DFT results

1. insertion NbCl$_{5}$(g) + SiCl$_{2}$(g) → Nb(SiCl$_{3}$)Cl$_{4}$(g): ωB97X-D3(BJ) Nb Hirshfeld charge (product) 0.61 e, Si Hirshfeld charge (product) 0.18 e
2. insertion NbBr$_{5}$(g) + SiH$_{2}$(g) → Nb(SiH$_{2}$Br)Br$_{4}$(g): ωB97X-D3(BJ) (remark: the bond is only partly broken in the product) Nb Hirshfeld charge (product) 0.49 e, Si Hirshfeld charge (product) 0.16 e